{"formula": "Y2Si3 (yttrium silicide)", "sg": "#44", "xc": "optB88-vdW", "density of states within about 0.2 eV of the Fermi level [states/eV per atom]": 0.341}
{"formula": "In3GaAlSb5 (indium gallium aluminum antimonide)", "sg": "#160", "xc": "vdW-DF-cx", "density of states within about 0.2 eV of the Fermi level [states/eV per atom]": 0.039}
{"formula": "Ga2PSb", "sg": "#160", "xc": "r2SCAN+SOC", "density of states within about 0.2 eV of the Fermi level [states/eV per atom]": 0.017}
{"formula": "TaB2 (tantalum boride)", "sg": "#166", "xc": "HSE06", "density of states within about 0.2 eV of the Fermi level [states/eV per atom]": 0.295, "mean Fermi velocity [10⁵ m/s]": 7.604}
{"formula": "Sc6Sn2O (scandium tin oxide)", "sg": "#164", "xc": "PBEsol", "density of states within about 0.2 eV of the Fermi level [states/eV per atom]": 1.152, "shear modulus (Hill average) [GPa]": 53.41, "Young's modulus (Hill average) [GPa]": 133.3, "elastic constant C11 [GPa]": 158.1, "elastic constant C12 [GPa]": 54.41, "elastic constant C13 [GPa]": 51.33}
{"formula": "intermetallic Pt2AgZn", "sg": "#25", "xc": "rSCAN", "density of states within about 0.2 eV of the Fermi level [states/eV per atom]": 0.344, "mean Fermi velocity [10⁵ m/s]": 7.487}
{"formula": "CuHSe", "sg": "#2", "xc": "r2SCAN+D3(BJ)+SOC", "density of states within about 0.2 eV of the Fermi level [states/eV per atom]": 0.595}
{"formula": "YNiSi", "sg": "P63/mmc", "xc": "MS-B86bl", "density of states within about 0.2 eV of the Fermi level [states/eV per atom]": 0.865}
{"formula": "intermetallic Pt2CuAl", "sg": "#139", "xc": "HSE06", "density of states within about 0.2 eV of the Fermi level [states/eV per atom]": 0.183, "mean Fermi velocity [10⁵ m/s]": 12.53}
{"formula": "InSi2 (indium silicide)", "sg": "#166", "case": "on the lattice of InGa2", "xc": "HSE12s", "density of states within about 0.2 eV of the Fermi level [states/eV per atom]": 0.383, "mean Fermi velocity [10⁵ m/s]": 8.698}
{"formula": "As2In5Sb3", "sg": "#166", "xc": "PBEsol", "density of states within about 0.2 eV of the Fermi level [states/eV per atom]": 0.548, "shear modulus (Hill average) [GPa]": 22.91, "Young's modulus (Hill average) [GPa]": 61.11, "elastic constant C11 [GPa]": 91.81, "elastic constant C12 [GPa]": 38.00, "elastic constant C13 [GPa]": 53.14}
{"formula": "intermetallic Ni2AuSn2", "sg": "#156", "xc": "LDA", "density of states within about 0.2 eV of the Fermi level [states/eV per atom]": 0.390}
{"formula": "AgCuAl2", "sg": "Cmme", "case": "on the lattice of IrCuAl2", "xc": "r²SCAN", "density of states within about 0.2 eV of the Fermi level [states/eV per atom]": 0.292}
{"formula": "intermetallic ScCd2", "sg": "#191", "case": "on the lattice of ScZn2", "xc": "WC+SOC", "density of states within about 0.2 eV of the Fermi level [states/eV per atom]": 0.715, "mean Fermi velocity [10⁵ m/s]": 4.542}
{"formula": "MgPtH4 (magnesium platinum hydride)", "sg": "#71", "xc": "r²SCAN", "density of states within about 0.2 eV of the Fermi level [states/eV per atom]": 0.009}
{"formula": "intermetallic MgScAu2", "sg": "#225", "xc": "SOGGA", "density of states within about 0.2 eV of the Fermi level [states/eV per atom]": 0.496, "mean Fermi velocity [10⁵ m/s]": 7.511, "Drude plasma energy (mean over directions) [eV]": 6.588, "resistivity times mean free path, ρλ (mean over directions) [10⁻¹⁶ Ω m²]": 9.163}